First-principles data

## YMnSi in P4/nmm, (100) surface, 5.8 Å film
PBEsol results
average DOS within approximately ±0.2 eV of the Fermi level: 0.929 states/eV per atom
spin polarisation in the vicinity of the Fermi level: 15.73 %
maximum local spin moment: 2.284 μB

## orthorhombic Co3Pt2Cu3Al8 in Pmm2
LDA results
remark: doubtful: it includes the strain energy of another functional's geometry
formation energy per atom: -0.55 eV atom⁻¹

## 6R-PbI2, two-dimensional (2D) nanosheet, 2-layer
r²SCAN+rVV10 results
electron affinity χ: 3.71 eV

## LaSn2 in Cmmm
PET-OMAD-S (machine-learned potential) results
mean atomic volume: 27.5 A^3/atom

## rhombohedral ordered Al1.5Ga0.5O3 in R3
PBEsol results
highest Γ-point phonon frequency of the simulation cell: 716.3 1/cm
mixing enthalpy with respect to R-3c Al2O3 and R-3c Ga2O3: 4.701 meV per atom

## α-Ga (010), d_slab = 11.7 Å
PBE results
avg. NN distance rNN: 2.649 Å
slab thickness between the outermost nuclei: 9.655 Å
shortest nearest-neighbor distance: 2.599 Å

## hexagonal FeBC (10-10) in P63mc, d_slab = 9.4 Å
PBE results
average DOS within approximately ±0.2 eV of the Fermi level: 0.479 states/eV per atom
spin polarisation in the vicinity of the Fermi level: -44.18 %
maximum local spin moment: 2.649 μB

## orthorhombic ordered WGe0.5Si1.5 (010) in Amm2, d_slab = 6.9 Å
r²SCAN results
electron work function: 4.33 eV

## In2AlN3 in P3m1, C substituting for N (site 6 of 6), 1 in 18
PBE+D3 results
remark: doubtful: it includes the strain energy of another functional's geometry
substitutional energy: 3.38 eV

## rhombohedral In2NAs in R3m, -2% biaxial strain in the (0001) plane, indexed on the ordered cell
PBEsol results
average DOS within approximately ±0.4 eV of the Fermi level: 0.212 states/eV per atom

## cubic MnZrF6
PBE results
calculated max. energy gap near EF: 2.705 eV
calculated energy gap between occupied and unoccupied states: 2.705 eV

## orthorhombic Ti2PtNiSi2 in Pmn21, V_{Si}^× (next to 3 Ni, 1 Pt and 5 Ti), relative to the pure elements, supercell of 24 atoms
PBEsol results
formation enthalpy: 3.94 eV

## Rh2S3, (0001)-oriented film, thickness of about 8 Å, with substitution of the outermost Rh by Al
PBE results
ionisation energy: 6.06 eV

## ordered AlSe0.5S0.5, Br_{Se} in a sheet, 1 out of 9
PBE results
remark: doubtful
electron work function: 3.97 eV

## orthorhombic ordered W0.5Mo0.5 (100) in Cmmm, d_slab = 6.4 Å
rev-vdW-DF2 results
average DOS within approximately ±0.2 eV of the Fermi level: 1.285 states/eV per atom

## orthorhombic ordered Ge0.25Si0.75O2 (010) in Cmmm, d_slab = 9.1 Å
PBE results
calculated bandgap energy: 2.15 eV

## HfO2 in Pca21, (100) surface, 5.2 Å film
r²SCAN+rVV10 results
calculated bandgap energy: 4.54 eV
experimental value: bulk HfO2 (phase not stated): band gap 5.55 eV

## fluorite-type CoSi2, Zn_{Co}, 1 out of 8
LDA results
average DOS within approximately ±0.4 eV of the Fermi level: 0.242 states/eV per atom

## monoclinic Ta3SbN4O4 in Cm
PBE results
hole effective mass (harmonic mean over directions): 1.141 m₀

## monoclinic ordered Hf0.5Ti0.5Si (110) in P21/m, d_slab = 9.0 Å
PBE results
avg. NN distance rNN: 2.507 Å
slab thickness between the outermost nuclei: 7.804 Å
shortest nearest-neighbor distance: 2.375 Å

## orthorhombic TiWO5 (100) in Pmn21, d_slab = 9.5 Å
revPBE results
remark: doubtful: it includes the strain energy of another functional's geometry
γ_surf: 0.61 J/m^2

## rhombohedral CoNiSi4 in R-3m, Au_{Ni}, 1 out of 4
optB88-vdW results
average DOS within approximately ±0.4 eV of the Fermi level: 0.191 states/eV per atom

## hexagonal TaMoSe4 in P-6m2, Bi_{Se} (next to 3 Mo), 1 out of 16
PBEsol results
remark: doubtful: it includes the strain energy of another functional's geometry
substitutional energy: 1.97 eV

## MoPI in P63mc, sheet, 1 layer
r²SCAN+D3(BJ) results
formation energy per atom: 0.11 eV atom⁻¹